## AlH2(EtCp) adsorbed on Al-terminated Ni2Al3(10-11)
detailed balance with unit sticking on rev-vdW-DF2 results
remark: this method missed its lab check on binding energies; an adsorbate's ring lies on the surface, and has nearly left its metal
log10 of the thermal desorption rate constant k_des in s⁻¹ at 200 °C: -5.6
log10 of the thermal desorption rate constant k_des in s⁻¹ at 300 °C: -1.0
log10 of the thermal desorption rate constant k_des in s⁻¹ at 400 °C: 2.2

## Al(C2H5)I2 adsorbed on Al/Cu-terminated θ-CuAl2(101)
detailed balance with unit sticking on rev-vdW-DF2 results
remark: this method missed its lab check on binding energies; some starts fell apart, so it may be short-lived
log10 of the thermal desorption rate constant k_des in s⁻¹ at 200 °C: -1.4
log10 of the thermal desorption rate constant k_des in s⁻¹ at 300 °C: 1.8
log10 of the thermal desorption rate constant k_des in s⁻¹ at 400 °C: 4.1

## O3* on Rh(100)
detailed balance with unit sticking on optB88-vdW//rev-vdW-DF2 results
remark: the same calculation in rev-vdW-DF2 missed its lab check on binding energies; a stray imaginary mode, so a lower structure may lie near; some starts fell apart, so it may be short-lived
log10 of the thermal desorption rate constant k_des in s⁻¹ at 200 °C: -17.6
log10 of the thermal desorption rate constant k_des in s⁻¹ at 300 °C: -11.8
log10 of the thermal desorption rate constant k_des in s⁻¹ at 400 °C: -7.7

## N(CH3)3 on Al-terminated NiAl(100)
detailed balance with unit sticking on optB88-vdW//rev-vdW-DF2 results
remark: the same calculation in rev-vdW-DF2 missed its lab check on binding energies
log10 of the thermal desorption rate constant k_des in s⁻¹ at 200 °C: 4.6
log10 of the thermal desorption rate constant k_des in s⁻¹ at 300 °C: 6.7
log10 of the thermal desorption rate constant k_des in s⁻¹ at 400 °C: 8.2

## Ni(PF3)4 on Si-terminated NiSi2(111)
detailed balance with unit sticking on r2SCAN+rVV10//rev-vdW-DF2 results
remark: the same calculation in rev-vdW-DF2 missed its lab check on binding energies
log10 of the thermal desorption rate constant k_des in s⁻¹ at 200 °C: 11.6
log10 of the thermal desorption rate constant k_des in s⁻¹ at 300 °C: 12.4
log10 of the thermal desorption rate constant k_des in s⁻¹ at 400 °C: 13.0

## cyclo[CH(CH2CH3)CH2CH2CH2CH2](ads) on Ir(100)
detailed balance with unit sticking on optB88-vdW//rev-vdW-DF2 results
remark: the same calculation in rev-vdW-DF2 missed its lab check on binding energies
log10 of the thermal desorption rate constant k_des in s⁻¹ at 200 °C: 5.7
log10 of the thermal desorption rate constant k_des in s⁻¹ at 300 °C: 7.6
log10 of the thermal desorption rate constant k_des in s⁻¹ at 400 °C: 9.0

## Al(N(CH3)2)2(iPr-amd) adsorbed on Al/Cu-terminated η2-CuAl(001) (axes b < c < a), iPr-amd: N,N'-diisopropylacetamidinate
detailed balance with unit sticking on rev-vdW-DF2 results
remark: this method missed its lab check on binding energies
log10 of the thermal desorption rate constant k_des in s⁻¹ at 200 °C: -4.2
log10 of the thermal desorption rate constant k_des in s⁻¹ at 300 °C: 0.3
log10 of the thermal desorption rate constant k_des in s⁻¹ at 400 °C: 3.5

## CH2CNH on the Co/Si-terminated (110) surface of CoSi2
detailed balance with unit sticking on RPBE//rev-vdW-DF2 results
remark: the same calculation in rev-vdW-DF2 missed its lab check on binding energies
log10 of the thermal desorption rate constant k_des in s⁻¹ at 200 °C: 3.3
log10 of the thermal desorption rate constant k_des in s⁻¹ at 300 °C: 5.9
log10 of the thermal desorption rate constant k_des in s⁻¹ at 400 °C: 7.7

## SiH3F(ads) on HfSi(210) (Si-term., b < c < a)
detailed balance with unit sticking on RPBE//rev-vdW-DF2 results
remark: the same calculation in rev-vdW-DF2 missed its lab check on binding energies
log10 of the thermal desorption rate constant k_des in s⁻¹ at 200 °C: 9.1
log10 of the thermal desorption rate constant k_des in s⁻¹ at 300 °C: 10.4
log10 of the thermal desorption rate constant k_des in s⁻¹ at 400 °C: 11.3

## Si2Cl6 adsorbed on Si/Ti-terminated C54-TiSi2(131) (axes a < b < c)
detailed balance with unit sticking on r2SCAN+rVV10//rev-vdW-DF2 results
remark: the same calculation in rev-vdW-DF2 missed its lab check on binding energies
log10 of the thermal desorption rate constant k_des in s⁻¹ at 200 °C: 4.9
log10 of the thermal desorption rate constant k_des in s⁻¹ at 300 °C: 6.9
log10 of the thermal desorption rate constant k_des in s⁻¹ at 400 °C: 8.3

## SiF2* on Pt(111)
detailed balance with unit sticking on r2SCAN+rVV10//rev-vdW-DF2 results
remark: the same calculation in rev-vdW-DF2 missed its lab check on binding energies
log10 of the thermal desorption rate constant k_des in s⁻¹ at 200 °C: -24.3
log10 of the thermal desorption rate constant k_des in s⁻¹ at 300 °C: -17.2
log10 of the thermal desorption rate constant k_des in s⁻¹ at 400 °C: -12.2

## ZrCpCl3 adsorbed on Si-terminated ZrSi2(021) (axes c < a < b)
detailed balance with unit sticking on r2SCAN+rVV10//rev-vdW-DF2 results
remark: the same calculation in rev-vdW-DF2 missed its lab check on binding energies
log10 of the thermal desorption rate constant k_des in s⁻¹ at 200 °C: 2.6
log10 of the thermal desorption rate constant k_des in s⁻¹ at 300 °C: 5.3
log10 of the thermal desorption rate constant k_des in s⁻¹ at 400 °C: 7.1

## HF adsorbed on Al-terminated D023-ZrAl3(110)
detailed balance with unit sticking on r2SCAN+rVV10//rev-vdW-DF2 results
remark: the same calculation in rev-vdW-DF2 missed its lab check on binding energies; some starts fell apart, so it may be short-lived
log10 of the thermal desorption rate constant k_des in s⁻¹ at 200 °C: 11.2
log10 of the thermal desorption rate constant k_des in s⁻¹ at 300 °C: 11.7
log10 of the thermal desorption rate constant k_des in s⁻¹ at 400 °C: 12.1

## Al(N(CH3)2)2(EtCp) adsorbed on Al/Ru-terminated RuAl(110)
detailed balance with unit sticking on optB88-vdW//rev-vdW-DF2 results
remark: the same calculation in rev-vdW-DF2 missed its lab check on binding energies; an adsorbate's ring lies on the surface, and has nearly left its metal
log10 of the thermal desorption rate constant k_des in s⁻¹ at 200 °C: -19.9
log10 of the thermal desorption rate constant k_des in s⁻¹ at 300 °C: -12.4
log10 of the thermal desorption rate constant k_des in s⁻¹ at 400 °C: -7.2

## atomic F adsorbed on Hf/N-terminated HfN(100)
detailed balance with unit sticking on optB88-vdW//rev-vdW-DF2 results
remark: the same calculation in rev-vdW-DF2 missed its lab check on binding energies
log10 of the thermal desorption rate constant k_des in s⁻¹ at 200 °C: -53.0
log10 of the thermal desorption rate constant k_des in s⁻¹ at 300 °C: -41.2
log10 of the thermal desorption rate constant k_des in s⁻¹ at 400 °C: -33.0

## Al(Me-amd)Cl2 surface species on Al/Ir-terminated IrAl(110), Me-amd: N,N'-dimethylacetamidinate
detailed balance with unit sticking on rev-vdW-DF2 results
remark: this method missed its lab check on binding energies
log10 of the thermal desorption rate constant k_des in s⁻¹ at 200 °C: -1.0
log10 of the thermal desorption rate constant k_des in s⁻¹ at 300 °C: 2.8